Simulation summary

MgCd₂ZnO₄ (space group P3m1, no. 156), neutral oxygen vacancy (next to 4 Cd), calculated in a cell of 32 atoms by HSE06@PBE => calculated largest energy gap near the Fermi level 2.413 eV, calculated energy separation between the highest filled and lowest empty states 2.413 eV